Rh5Cu2GaB2 (P4/mbm) | DFT (r2SCAN) | magnitude of e²qQ/h at the Ga site: 9.16 MHz | highest Ga NQR frequency: 4.58 MHz | principal component of the electric field gradient at the boron site: 0.37 ×10²¹ V/m² | B quadrupolar asymmetry parameter η_Q: 0.43 | magnitude of e²qQ/h at the B site: 0.368 MHz | highest B NQR frequency: 0.190 MHz
rhombohedral YbU(BO₃)₂ (R-3) | r²SCAN+U | magnitude of e²qQ/h at the O site: 3.42 MHz | highest O NQR frequency: 0.924 MHz
tetragonal Sc₅Co₂Bi (I4/mcm) | DFT (r2SCAN) | magnitude of e²qQ/h at the Bi site: 146 MHz | highest Bi NQR frequency: 23.9 MHz
orthorhombic Rb₂CrBr₄Cl₂ (Cmme) | r²SCAN+U+rVV10 | magnitude of e²qQ/h at the Cl site: 22.5 MHz | highest Cl NQR frequency: 11.2 MHz
tetragonal Rb₂ReI₂Br₄ (I4/m) | r²SCAN+rVV10 | magnitude of e²qQ/h at the Re site: 260 MHz | highest Re NQR frequency: 78.0 MHz | principal component of the electric field gradient at the iodine site: 48.7 ×10²¹ V/m² | I quadrupolar asymmetry parameter η_Q: 0.00 | magnitude of e²qQ/h at the I site: 810 MHz | highest I NQR frequency: 243 MHz
Sr2Mg15Zn2 (R-3m) | DFT (r2SCAN) | magnitude of e²qQ/h at the Zn site: 3.54 MHz | highest Zn NQR frequency: 1.06 MHz
Sc2CuSn6 (Cmmm) | DFT (r2SCAN) | magnitude of e²qQ/h at the Cu site: 2.84 MHz | highest Cu NQR frequency: 1.50 MHz
Ca2Au6Ga (P-3m1) | DFT (r2SCAN) | magnitude of e²qQ/h at the Ga site: 10.7 MHz | highest Ga NQR frequency: 5.33 MHz
ScVTe2O8 (P21/c) | r²SCAN+rVV10 | magnitude of e²qQ/h at the V site: 3.63 MHz | highest V NQR frequency: 0.722 MHz
SrIn2(P2O7)2 (C2/c) | DFT (r2SCAN) | magnitude of e²qQ/h at the In site: 70.5 MHz | highest In NQR frequency: 11.7 MHz
PdRuTe4 (P21/c) | DFT (r2SCAN) | magnitude of e²qQ/h at the Ru site: 44.1 MHz | highest Ru NQR frequency: 13.0 MHz
monoclinic CuMnP₂S₆ (C2) | r²SCAN+rVV10 | magnitude of e²qQ/h at the Mn site: 15.7 MHz | highest Mn NQR frequency: 4.44 MHz | principal component of the electric field gradient at the phosphorus site: -1.39 ×10²¹ V/m² | P quadrupolar asymmetry parameter η_Q: 0.87
trigonal CoAuSb₂ (P-3m1) | DFT (r2SCAN) | magnitude of e²qQ/h at the Sb site: 139 MHz | highest Sb NQR frequency: 41.6 MHz
TiRuAl (Cmcm) | DFT (r2SCAN) | magnitude of e²qQ/h at the Ru site: 6.98 MHz | highest Ru NQR frequency: 2.08 MHz | principal component of the electric field gradient at the aluminum site: -0.66 ×10²¹ V/m² | Al quadrupolar asymmetry parameter η_Q: 0.25 | magnitude of e²qQ/h at the Al site: 2.35 MHz | highest Al NQR frequency: 0.697 MHz
LaScIr2Al (I-4m2) | DFT (r2SCAN) | magnitude of e²qQ/h at the Sc site: 12.1 MHz | highest Sc NQR frequency: 2.59 MHz | principal component of the electric field gradient at the aluminum site: 0.21 ×10²¹ V/m² | Al quadrupolar asymmetry parameter η_Q: 0.00 | magnitude of e²qQ/h at the Al site: 0.738 MHz | highest Al NQR frequency: 0.222 MHz
tetragonal Ca₂Ir₃ZnAl₄ (P-4m2) | DFT (r2SCAN) | magnitude of e²qQ/h at the Zn site: 13.3 MHz | highest Zn NQR frequency: 4.00 MHz
orthorhombic CsK₂HgCl₅ (Immm) | r²SCAN+rVV10 | magnitude of e²qQ/h at the K site: 1.75 MHz | highest K NQR frequency: 0.885 MHz
tetragonal Nb₂VRu (P4/mmm) | DFT (r2SCAN) | magnitude of e²qQ/h at the V site: 4.43 MHz | highest V NQR frequency: 0.949 MHz | principal component of the electric field gradient at the ruthenium site: -3.91 ×10²¹ V/m² | Ru quadrupolar asymmetry parameter η_Q: 0.00 | magnitude of e²qQ/h at the Ru site: 43.5 MHz | highest Ru NQR frequency: 13.0 MHz
Rb2KTaSe4 (I-42m) | r²SCAN+rVV10 | magnitude of e²qQ/h at the K site: 4.32 MHz | highest K NQR frequency: 2.16 MHz | principal component of the electric field gradient at the tantalum site: -1.09 ×10²¹ V/m² | Ta quadrupolar asymmetry parameter η_Q: 0.00 | magnitude of e²qQ/h at the Ta site: 83.4 MHz | highest Ta NQR frequency: 17.9 MHz
rhombohedral Ba₂PdZnAl₆ (R-3m) | DFT (r2SCAN) | magnitude of e²qQ/h at the Pd site: 6.96 MHz | highest Pd NQR frequency: 2.09 MHz | principal component of the electric field gradient at the zinc site: -1.15 ×10²¹ V/m² | Zn quadrupolar asymmetry parameter η_Q: 0.00 | magnitude of e²qQ/h at the Zn site: 3.39 MHz | highest Zn NQR frequency: 1.02 MHz
tetragonal HfRuRhGe (I-4m2) | DFT (r2SCAN) | magnitude of e²qQ/h at the Ge site: 4.30 MHz | highest Ge NQR frequency: 0.717 MHz
hexagonal Ti₂PdPtAl₂ (P-6m2) | DFT (r2SCAN) | magnitude of e²qQ/h at the Pd site: 140 MHz | highest Pd NQR frequency: 42.1 MHz
hexagonal Ti₆CoBi₂ (P-62m) | DFT (r2SCAN) | magnitude of e²qQ/h at the Bi site: 143 MHz | highest Bi NQR frequency: 23.7 MHz
tetragonal Sc₆NiCu (I4/mmm) | DFT (r2SCAN) | magnitude of e²qQ/h at the Cu site: 2.83 MHz | highest Cu NQR frequency: 1.41 MHz
monoclinic CsGaSe₃ (P2₁/c) | r²SCAN+rVV10 | magnitude of e²qQ/h at the Ga site: 7.42 MHz | highest Ga NQR frequency: 4.02 MHz
monoclinic ZnGa₄Al (C2/c) | DFT (r2SCAN) | magnitude of e²qQ/h at the Al site: 3.63 MHz | highest Al NQR frequency: 1.04 MHz
monoclinic BaGa₂Cl₈ (P2/c) | r²SCAN+rVV10 | magnitude of e²qQ/h at the Ga site: 5.59 MHz | highest Ga NQR frequency: 3.22 MHz
CsCaMn2Br8 (P-3) | r²SCAN+U+rVV10 | magnitude of e²qQ/h at the Ca site: 0.458 MHz | highest Ca NQR frequency: 0.098 MHz | principal component of the electric field gradient at the manganese site: -0.46 ×10²¹ V/m² | Mn quadrupolar asymmetry parameter η_Q: 0.00 | magnitude of e²qQ/h at the Mn site: 3.65 MHz | highest Mn NQR frequency: 1.10 MHz
rhombohedral ytterbium oxide chloride (YbOCl) (R-3m) | r²SCAN+rVV10 | magnitude of e²qQ/h at the Cl site: 4.02 MHz | highest Cl NQR frequency: 2.01 MHz
monoclinic Sr₂DyMoO₆ (P2₁/c) | r²SCAN+U | magnitude of e²qQ/h at the Mo site: 5.11 MHz | highest Mo NQR frequency: 1.51 MHz
C28H24N2S2 (P-1) | r²SCAN+rVV10 | magnitude of e²qQ/h at the S site: 38.9 MHz | highest S NQR frequency: 21.4 MHz
orthorhombic SrCa₂Au₄ (Immm) | DFT (r2SCAN) | magnitude of e²qQ/h at the Ca site: 0.575 MHz | highest Ca NQR frequency: 0.117 MHz